ordered Mg0.8Zn0.2Se in R3m was studied in GGA-PBEsol, where its calculated band gap E_g equals 1.88 eV.
Within SCAN+rVV10, Cs4RhO4 in I4/m (remark: not the ground state) is found to have a calculated band gap E_g of 1.00 eV.